Simulation summary

## orthorhombic Sc2SnTe4 in Pnma, temperature: 300, bands: hse06, carriers: holes, doping: 19
r2SCAN's bands fitted to HSE06's (with spin-orbit coupling) results
E_g used (HSE06+SOC): 0.89 eV